DFT results

DFT (r2SCAN) predicts that a-In-Zn-O (In:Zn = 1:5) containing an H_i defect (150-atom sample no. 3, Fermi level at the conduction band minimum, against ½H2) (remark: a learned potential made the glass; not checked against measurements) has an E_f at the most stable site (q = +1) of -1.29 eV and a minimum formation energy across sites in the -1 charge state, excluding non-hydride configurations at -1 of 0.51 eV.
LAK predicts that orthorhombic ScPtP (Pnma, No. 62) (r2SCAN structure, axes b < a < c) (remark: its Fermi surface is small, so slight doping could change this greatly) has a ρ₀λ product along a (constant mean free path approximation) of 203 ×10⁻¹⁶ Ω m², a ρ₀λ product along b (constant mean free path approximation) of 128 ×10⁻¹⁶ Ω m², a resistivity–mean free path product for transport along c, constant-λ approximation of 189 ×10⁻¹⁶ Ω m² and a ρλ (constant λ, from direction-averaged σ) of 166 ×10⁻¹⁶ Ω m².
DFT-LDA gives t-phase ZrO2 (space group P42/nmc) with 6.25 cation% Sc and 3.12 cation% Mo (stress-free, one quasi-random Zr29Sc2MoO64 cell) (remark: not checked against measurements) a shortest edge length of the pseudo-cubic unit cell of 5.030 Å, an intermediate pseudocubic lattice constant of 5.031 Å and a long-axis lattice parameter of the pseudocubic cell of 5.096 Å.
LAK on r2SCAN geometries predicts that an O atom (bonded to 3 Ga at 1.82 to 1.97 Å) in Ga2O3 in the amorphous phase (defect-free, quenched sample 2) (remark: such values missed their lab check; a learned potential made the glass) has a ¹⁷O C_Q of 5.88 MHz.
r2SCAN on HSE06 geometries gives a defect pair of H in an interstitial position and H in an interstitial position (H_i–H_i) in rock-salt MgO (charge -1, spin 1/2, about D2h symmetry, nucleus: O with 6 Mg at 2.05 to 2.19 Å and 1 H at 2.21 Å, 2.21 Å from the atom with the most spin, mean of 4 alike) (remark: this charge is never the stable one) a CQ(¹⁷O) of 0.62 MHz and a spin-up minus spin-down electron count in the atom's Voronoi cell of 0.048 electrons.
r2SCAN-D4//ωB97X-D3(BJ) gives the gas-phase dissociative ionization e⁻ + Y(OMe)3 → Y(OMe)2⁺ + OCH3 + 2 e⁻ (remark: not checked against measurements) a thermodynamic threshold (T = 0 K) of 9.90 eV.
rev-vdW-DF2 gives Mo(111) with adsorbed cyclo-C(CCH)CHCH(O)CHCHCH a q_ads (Bader) of -2.46 e, a work function shift on adsorption at 1 adsorbate per 1.2 nm² of -0.23 eV and a largest harmonic frequency of the adsorbed species of 3080 cm⁻¹.
DFT (PBEsol) gives the Ti adatom on the Al-terminated D0_22-Al3Ti(110) surface (ideal cut, lowest-energy termination) (remark: the same calculation in r2SCAN missed its lab check on pure metals' adatoms; its lowest form is Ti on Al's site plus Al adatom; uses lower magnetic states in which it wasn't relaxed) a migration energy along [-110] of 0.88 eV, a ΔEf + ΔEm for diffusive transport along [-110], stoichiometric crystal at 300 °C of 2.32 eV and a saddle-point energy for migration along [-110] relative to the path's lowest metastable state of 0.34 eV.